Simulation summary

formula	system	theory	remark	result
amorphous InGaZnO4 with 6.9 OH per nm²	Cl atom (bonded to Si; accepting 2 H bonds from O; one of 2 alike) of intact adsorbed Si2Cl6, coverage 0.86 per nm²	PBEsol ΔSCF on r2SCAN+rVV10 geometries	not checked against measurements; one small patch, and a learned potential made the glass; the surface is metastable, as it has a lower form; at best metastable, as a reacted form is lower; a bond of the surface opens	ΔBE(Cl 2p3/2) vs. Cl bonded to Si in Si₂Cl₆(g) -3.05 eV
dimerized Si(100) (2×1) fully covered by NH₂/H pairs, one per dimer, with the NH₂ groups in line along one side of the row	Cl atom (in Cl3Hf; bonded to Hf; one of 3 alike) of the adsorbed product of the step N-H* + HfCl4 → N-HfCl3* + HCl, at a coverage of 0.85/nm²	r2SCAN ΔSCF on r2SCAN+rVV10 geometries	not checked against measurements; the product may have lower forms	ΔBE(Cl 2p3/2) vs. Cl bonded to Hf in HfCl₄(g) -3.54 eV; initial-state Cl 2p3/2 chemical shift referenced to Hf-bonded Cl in the free HfCl₄ molecule -1.89 eV; final-state term of ΔBE(Cl 2p3/2) vs. gas-phase HfCl₄ (reference Cl bonded to Hf) -1.65 eV
hydroxylated α-cristobalite SiO₂(101) (single silanols, 4.9 OH/nm²)	Cl atom (in CHCl2HfO2; bonded to Hf; one of 2 alike) of the adsorbed product of the step O-HfCl3* + HCOOH → O-HfCl2(O2CH)* + HCl (earlier: HfCl4 binds at O-H and loses Cl as HCl), at a coverage of 0.61/nm²	HSE06 ΔSCF on r2SCAN+rVV10 geometries	not checked against measurements; the product may have lower forms	ΔBE(Cl 2p3/2) vs. Cl bonded to Hf in HfCl₄(g) -1.34 eV
pristine (-111) facet of m-ZrO₂	Cl atom (in Cl2Hf; bonded to Hf, and to Zr of the surface) of the adsorbed product of the step HfCl3* → HfCl2* + Cl* (earlier: HfCl4 dissociates at its bond to Cl), at a coverage of 0.75/nm²	HSE06 ΔSCF on r2SCAN+rVV10 geometries	not checked against measurements; the product may have lower forms	ΔBE(Cl 2p3/2) vs. Cl bonded to Hf in HfCl₄(g) -2.11 eV